Simulation summary

With ωB97M-V/SMD//B3LYP-D4, we obtain for the second transition state in the aqueous cleavage of the Si-O bond of Si(OH)3-OTi(OH)3 (a cluster model of a silicate of Ti) by HF (3 further explicit waters, etchant at 1 mol/L, associative path; at this point: Si-O breaks) a Wiberg bond index of the Si–O bond to the leaving group of 0.27, an IAO charge on the central Si atom of 1.93 e and a leaving-oxygen IAO charge of -0.69 e.
With ωB97M-V/SMD//B3LYP-D4, we obtain for the intermediate of the aqueous Si(OH)₂F-OSi(OH)₃ + HF₂⁻ reaction (Si–O cleavage, SiO₂ cluster model) (no further explicit waters, etchant at 1 mol/L, associative path; at this point: adduct) a Wiberg bond index of the Si–O bond to the leaving group of 0.66, an IAO charge on the central Si atom of 1.96 e and a leaving-oxygen IAO charge of -1.03 e.
Calculations on the first intermediate in the aqueous cleavage of the Si-O bond of SiF3-OHf(OH)3 (a cluster model of a silicate of Hf) by HF2⁻ (3 further explicit waters, etchant at 1 mol/L, associative path; at this point: adduct) with ωB97M-V/SMD//B3LYP-D4 yield a Wiberg bond index of the Si–O bond to the leaving group of 0.76, an IAO charge on the central Si atom of 2.03 e and a leaving-oxygen IAO charge of -0.95 e.
Calculations on the intermediate of the aqueous SiF₃-OSi(OH)₃ + OH⁻ reaction (Si–O cleavage, SiO₂ cluster model) (no further explicit waters, etchant at 1 mol/L, associative path; at this point: adduct) with ωB97M-V/SMD//B3LYP-D4 yield a Wiberg bond index of the Si–O bond to the leaving group of 0.66, an IAO charge on the central Si atom of 2.00 e and a leaving-oxygen IAO charge of -1.03 e.
With ωB97M-V/SMD//B3LYP-D4, we obtain for the first transition state in the aqueous cleavage of the Si-O bond of SiF3-OAl(OH)3⁻ (a cluster model of a silicate of Al) by HF with H3O⁺ (3 further explicit waters, etchant at 1 mol/L, its parts already together, associative path; at this point: Si-F forms) a Wiberg bond index of the Si–O bond to the leaving group of 0.89, an IAO charge on the central Si atom of 2.04 e, a leaving-oxygen IAO charge of -1.06 e and a Wiberg bond index (WBI) for the incipient Si–F bond of 0.20.